Computed values

Calculations on Ni$_{i}$ migration in theta-alumina (path: the lowest for long-range travel along one line, charge +2) with r2SCAN (remark: a rival form or path lies close; the supercell may bias an open shell's anisotropy; not checked against measurements) yield a slope of the migration barrier with tensile biaxial strain in the (001) plane of -153 meV/% and a slope of the migration barrier with tensile strain under uniaxial stress along [100] of -29 meV/%. Calculations on La on Hf's site next to Nb on Hf's site in monoclinic HfO2 (P21/c) (charge +2, spin 1, about C1 symmetry, nucleus: La with 7 O at 2.31 to 2.43 Å, part of the defect, 4.3 Å from the atom with the most spin) with r²SCAN on HSE06 geometries (remark: the isotropic part lacks core polarization) yield an isotropic ¹³⁹La hyperfine coupling a of 76.7 MHz and an axial ¹³⁹La hyperfine coupling b (A∥ = a + 2b) of 18.9 MHz. Calculations on [WF$_{3}$(OH)$_{2}$(H$_{2}$O)]⁻ in aqueous solution (octahedral, S = 1) with ωB97M-V/SMD//B3LYP-D4 with no outer waters (remark: a species may have a lower form) yield an intrinsic atomic orbital charge on W of 1.83 e, a mean intrinsic atomic orbital charge per F ligand of -0.67 e, a mean intrinsic atomic orbital charge per hydroxide ligand of -0.51 e, an intrinsic atomic orbital charge on the water ligand of 0.19 e, an intrinsic atomic orbital charge on the most positive H of 0.441 e and a spin population on W of 1.82. With r2SCAN, we obtain for substitutional sulfur on the oxygen site complexed with substitutional hafnium on the silicon site in α-quartz silica (lowest-energy structure taken separately for each charge) (remark: not checked against measurements) a relaxation volume (charge +1, Fermi level at the valence band top) of 25.0 Å³ and a relaxation volume (charge +1, Fermi level at the conduction band bottom) of 39.9 Å³. Calculations on the band of the torsion of NH2 bonded to Al (mixed with the wag of NH2 bonded to Al; rock of NH2 bonded to Al; one mode per cell) at the reacting site before the step N-H* + HfCl4 → N-HfCl3* + HCl on (10$\bar{1}$0) face of AlN whose topmost Al atoms each carry one NH$_{2}$ and whose topmost N atoms each carry one H (computational cell 0.9 nm² in area) with PBEsol (remark: not checked against measurements; less sure, as it couples to atoms that were held) yield an infrared intensity (per cell, field normal to the surface) of 17 km/mol. Calculations on the reaction Ni(EtCp)2* + H* → Ni(EtCp)* + EtCpH* on Ni/Si-terminated NiSi(111) precovered with 2.6 H per nm² (1.54 nm² cell, EtCpH: 1-ethylcyclopentadiene) with optB88-vdW//rev-vdW-DF2 (remark: the same calculation in rev-vdW-DF2 missed its lab check on clean surfaces' barriers; the layer rearranges into a higher form than its reference, and a lower one may exist; the barrier may be too low, as DFT didn't follow the whole path; DFT didn't follow the whole path; the saddle is mainly another motion than the bond's breaking) yield an activation barrier from the separately adsorbed reactants of 1.11 eV. Calculations on the clean GaAs(110) surface with an adsorbed Zn_5 cluster (lowest-energy 3D or upright configuration) with r²SCAN+rVV10 yield a shortest Zn-Zn distance within the cluster of 2.50 Å, a shortest distance to a surface Ga atom of 2.45 Å, a net Bader charge on the cluster of 0.89 e, a net Hirshfeld spin moment on the cluster of 0.0 μB and an adhesion energy against the free cluster frozen in this shape (positive if bound) of 4.62 eV. Calculations on an O atom (bonded to 3 In; 3.61 Å from the defect) at two interstitial H from a split H2 (charge 0; as one H on metal and a hydroxyl; the metals nearest to either H are In at 1.9 Å, In at 2.1 Å, In at 2.6 Å, In at 2.6 Å and In at 3.1 Å) in amorphous In2O3 with r2SCAN (remark: such values missed their lab check; a learned potential made the glass; includes a lasting rearrangement of the glass) yield a quadrupole coupling C_Q of ¹⁷O of 2.55 MHz and a field-gradient asymmetry η of 0.35.